Calculated properties

compound	system	theory	remark	average effective coordination number of Ga	mean Ga bond distance [angstrom]	average Bader charge of Ga [e]	mean Δ(bond vector) far from dopants [angstrom]
a free-standing (0001) film of 7 cation layers cut from α (corundum, R-3c) Al2O3	indexed on a 4.8 × 4.8 × 13.0 Å cell, 2×2 cell, bare, doped with 1 Ga for Al per 78 Å² cell, dopants in the outermost cation layer	r²SCAN+rVV10	not checked against measurements	3.0	1.760	1.86	0.00